tetragonal lanthanum silver antimonide (LaAgSb2) [P4/nmm]
functional: r²SCAN
total magnetic moment per atom: 0.0 μB/atom

NbMoSe4 [P-6m2]
functional: rev-vdW-DF2
total magnetic moment per atom: 0.0 μB/atom

monoclinic strontium bismuth sulfide (SrBi4S7) [Cm]
functional: r2SCAN+rVV10
total magnetic moment per atom: 0.0 μB/atom

Cu2CdGeS4 [I-42m]
functional: HSE06
total magnetic moment per atom: 0.0 μB/atom

C40 chromium disilicide
functional: HSE06
total magnetic moment per atom: 0.0 μB/atom

tetragonal tricalcium aluminate [I4/mmm]
functional: HSE06
total magnetic moment per atom: 0.0 μB/atom

Ho3Pt [Pnma]
functional: r²SCAN
remark: 4f moments left out; the magnetic order is undecided
total magnetic moment per atom: 0.1 μB/atom

rhombohedral Bi3SbSe6 [R3m]
functional: r2SCAN+rVV10
total magnetic moment per atom: 0.0 μB/atom

monoclinic praseodymium titanate [P2_1]
functional: r²SCAN
remark: 4f moments left out
total magnetic moment per atom: 0.0 μB/atom

ZrMoN2 [Pnma]
functional: r2SCAN+rVV10
total magnetic moment per atom: 0.0 μB/atom

tetragonal intermetallic MnAu [P4/mmm]
functional: r²SCAN
total magnetic moment per atom: 0.0 μB/atom

monoclinic bismuth titanium niobate [P2_1]
functional: r2SCAN+rVV10
total magnetic moment per atom: 0.0 μB/atom